First-principles data

ZrMg2O4(101) surface (Imma, no. 74)
functional: r²SCAN
specific surface energy: 1.34 J/m²

BS(0001) surface (P6_3/mmc, no. 194)
functional: r2SCAN+rVV10
specific surface energy: 0.15 J/m²

InAg3Ba2(20-1) surface (Cm, no. 8)
functional: r²SCAN
specific surface energy: 0.45 J/m²

Nowotny phase Nb5Si3N(11-22) surface
functional: r²SCAN
specific surface energy: 2.17 J/m²